Cs4Cu6O5 (space group P-62c)
functional: r2SCAN+U
ρ: 5.11 g/cm³
energy above the lowest-energy combination of other phases: 34 meV per atom

Cs5Co9CuAs10 (space group P4/n)
functional: DFT-r2SCAN
ρ: 6.05 g/cm³
energy above the lowest-energy combination of other phases: 21 meV per atom
cohesive energy per atom: 3.49 eV/atom
N(E_F): 0.44 per eV per atom

SrHgO2 (space group R-3m)
functional: DFT-r2SCAN
ρ: 6.58 g/cm³
energy above the lowest-energy combination of other phases: -162 meV per atom
cohesive energy per atom: 3.82 eV/atom

stishovite (silica)
functional: r2SCAN+U
ρ: 4.27 g/cm³
expt.: density = 4.3 g/cm³ (stishovite, approximate)

Li2MgZnAs2 (space group P-4m2)
functional: DFT-r2SCAN
ρ: 3.83 g/cm³
energy above the lowest-energy combination of other phases: 16 meV per atom
cohesive energy per atom: 2.75 eV/atom

Cu2Pt2O3 (space group I41/amd)
functional: r2SCAN+U
ρ: 9.93 g/cm³
energy above the lowest-energy combination of other phases: 158 meV per atom

Pd4Be7Si (space group P-3m1)
functional: DFT-r2SCAN
ρ: 6.91 g/cm³
energy above the lowest-energy combination of other phases: 44 meV per atom
cohesive energy per atom: 4.37 eV/atom
N(E_F): 0.27 per eV per atom

ZrWGe (space group P4/nmm)
functional: DFT-r2SCAN
ρ: 10.86 g/cm³
cohesive energy per atom: 6.31 eV/atom
N(E_F): 0.603 per eV per atom

CuMg2AlS4 (space group Pmn21)
functional: DFT-r2SCAN
ρ: 2.72 g/cm³
energy above the lowest-energy combination of other phases: 25 meV per atom
cohesive energy per atom: 4.13 eV/atom

Mo3O3N (space group P63/m)
functional: DFT-PBEsol
ρ: 6.99 g/cm³
energy above the lowest-energy combination of other phases: 132 meV per atom
N(E_F): 0.48 per eV per atom

K3Bi2InS6 (space group R-3m)
functional: r2SCAN+rVV10
ρ: 4.52 g/cm³
cohesive energy per atom: 3.41 eV/atom

blossite (copper pyrovanadate)
functional: r2SCAN+U
ρ: 4.01 g/cm³
energy above the lowest-energy combination of other phases: 8 meV per atom
expt.: density = 3.969 g/cm³ (α, single crystal, measured density)

TbGaF4 (space group Cm)
functional: DFT-r2SCAN
ρ: 5.01 g/cm³
energy above the lowest-energy combination of other phases: 205 meV per atom

SrCa2PbSe4 (space group P4/mmm)
functional: DFT-r2SCAN
ρ: 5.06 g/cm³
energy above the lowest-energy combination of other phases: 23 meV per atom
cohesive energy per atom: 4.27 eV/atom

Sr3WO6 (space group P21/c)
functional: r2SCAN+U
ρ: 6.10 g/cm³
energy above the lowest-energy combination of other phases: 5 meV per atom

Fe5Co4Al (space group P4/m)
functional: DFT-r2SCAN
ρ: 7.90 g/cm³
energy above the lowest-energy combination of other phases: 15 meV per atom
cohesive energy per atom: 4.82 eV/atom
N(E_F): 0.36 per eV per atom

Li3NiIr5Zn (space group Cm)
functional: DFT-PBEsol
ρ: 14.07 g/cm³
energy above the lowest-energy combination of other phases: 53 meV per atom
N(E_F): 0.63 per eV per atom

rock-salt barium oxide (space group Fm-3m)
functional: DFT-r2SCAN
ρ: 5.98 g/cm³
energy above the lowest-energy combination of other phases: -511 meV per atom
cohesive energy per atom: 5.20 eV/atom
expt.: density = 6.001 g/cm³ (rock salt, 296 K, X-ray density), cohesive energy = 235 kcal/mol (rock salt)

LaPdO2 (space group P4/mmm)
functional: DFT-r2SCAN
ρ: 8.03 g/cm³
cohesive energy per atom: 5.59 eV/atom
N(E_F): 0.269 per eV per atom

UWO6 (space group P21/c)
functional: r2SCAN+U
ρ: 6.50 g/cm³
energy above the lowest-energy combination of other phases: 14 meV per atom

AlSi6As (space group P3m1)
functional: DFT-r2SCAN
ρ: 2.70 g/cm³
energy above the lowest-energy combination of other phases: 32 meV per atom
N(E_F): 0.05 per eV per atom

Zr4Ni4GaGe2As (space group I-42m)
functional: DFT-r2SCAN
ρ: 7.34 g/cm³
energy above the lowest-energy combination of other phases: -4 meV per atom
cohesive energy per atom: 5.43 eV/atom

beta-GaSe (space group P63/mmc)
functional: r2SCAN+D4
ρ: 5.01 g/cm³
energy above the lowest-energy combination of other phases: -91 meV per atom
expt.: density = 5.03 g/cm³ (hexagonal)

TaGeSi (space group I4mm)
functional: DFT-r2SCAN
ρ: 10.19 g/cm³
energy above the lowest-energy combination of other phases: 146 meV per atom
cohesive energy per atom: 5.74 eV/atom
N(E_F): 0.25 per eV per atom